Computed values

Within PET-OMAD-S (machine-learned potential), Sn3Se4 in C2/m is found to have a ΔHf of -0.4 eV per atom.
ordered Si0.5Ge0.5 in Iba2 was studied in PET-OMat-S (machine-learned potential), where its ΔHf equals 0.2 eV per atom.
KAgF2 in P63/mmc was studied in r2SCAN, where its ΔHf equals -2.0 eV per atom.
Within WC, TaVSn in Imma (remark: doubtful: it includes the strain energy of another functional's geometry) is found to have a ΔHf of 0.1 eV per atom.
Al2SeS in Pmn21 was studied in r2SCAN, where its ΔHf equals -0.9 eV per atom.
Ba5AsP7 in Cm was studied in LDA (remark: doubtful: it includes the strain energy of another functional's geometry), where its ΔHf equals -0.9 eV per atom.
ordered Mg0.75Cd0.25 in Fm-3m was studied in r2SCAN, where its ΔHf equals 0.0 eV per atom. When CdMg3 (P63/mmc) is measured, the formation enthalpy is -22.6 kJ/mol, or -0.0586 eV/atom (298 K).
Within OFR2, Y3TiO in Pm-3m (remark: doubtful) is found to have a ΔHf of -1.2 eV per atom.
Within r2SCAN+SOC, AlLa2Y in I-4m2 is found to have a ΔHf of -0.2 eV per atom.
CaPdBi2O6 in R3 was studied in AM05 (remark: doubtful: it includes the strain energy of another functional's geometry), where its ΔHf equals -1.3 eV per atom.
PbMgC2O6 in R-3 was studied in PBEsol, where its ΔHf equals -1.8 eV per atom.
SrCu2O4 in Pmna was studied in r2SCAN+D4 (remark: doubtful: it includes the strain energy of another functional's geometry), where its ΔHf equals -1.5 eV per atom.
Within OFR2, PdPt2Al3 in P4/mmm is found to have a ΔHf of -0.9 eV per atom.
Within PBEsol, TiW2NbC2 in Pm is found to have a ΔHf of -0.4 eV per atom.
Within r2SCAN+rVV10, Li2HgSiSe3Te in Cm (remark: doubtful: it includes the strain energy of another functional's geometry) is found to have a ΔHf of -0.7 eV per atom.
Within LDA, Hf4N in Pm-3m is found to have a ΔHf of -0.9 eV per atom.